DFT results

Q: What does PBE0@PBE give for GeSi2O6 (C222) ((100) plane strained biaxially by +3.6%)?
A: The computed band gap is 6.84 eV.

Task: estimate the rSCAN result for rock-salt TiN (Fm-3m) (remark: without LO-TO splitting).
Answer: highest zone-center phonon 536 cm⁻¹

Q: What does PBE give for β-LiAl (uniaxial ε_[001] = +3%, ε_⊥ = 0)?
A: The density of states within about 0.2 eV of the Fermi level is 0.177 states/eV per atom, the mean Fermi velocity is 5.854 10⁵ m/s, the energy relative to the unstrained cell is 2.691 meV/atom and the uniaxial stress, positive in tension is 1.781 GPa.

Task: estimate the PBEsol result for GeSnO4 (P6_3mc).
Answer: volume 24.6 Å³ per atom

Q: What does PET-OMat-S (machine-learned potential) give for Mn3HgSTe3 (P3m1)?
A: The elastic constant C44 is 10.14 GPa.

Q: What does PBEsol give for Fe2CuAl (Pmmm)?
A: The density of states within about 0.2 eV of the Fermi level is 0.526 states/eV per atom, the mean Fermi velocity is 3.746 10⁵ m/s, the spin polarisation near the Fermi level is -29.27 % and the largest spin moment on one atom is 2.252 μB.

Task: estimate the r2SCAN result for Sn2Si3 (C2/m) (+1.2% shear deformation between [001] and [010]).
Answer: mean distance to the nearest neighbour 2.453 Å, shortest distance from Sn to its first shell of neighbours 2.570 Å and longest distance from Sn to its first shell of neighbours 2.798 Å

Task: estimate the PET-OMat-S (machine-learned potential) result for HfZrN2 (P-6m2).
Answer: elastic constant C44 113.3 GPa, Poisson's ratio (Hill average) 0.253, longitudinal speed of sound in a polycrystal 6.404 km/s, transverse speed of sound in a polycrystal 3.684 km/s and elastic Debye temperature 533.0 K